DFT results

formula & case & theory & Ta-O Wiberg bond order (bond to the leaving group) & net atomic charge of the tantalum centre from intrinsic atomic orbitals [e] & leaving-oxygen IAO charge [e] & forming-bond Ta–O Wiberg index \\
\hline
TS2 for cleavage of the Ta–O bond of the Ta$_{2}$O$_{5}$ model cluster TaO(OH)$_{2}$-OTaO(OH)$_{2}$ by H$_{3}$PO$_{4}$ in water & 1 further explicit water, etchant at 1 mol/L, a path on which the metal first binds the new group; at this point: Ta-O forms and H transfer & ωB97M-V/SMD//B3LYP-D4 & 0.82 & 1.91 & -0.79 & 0.16 \\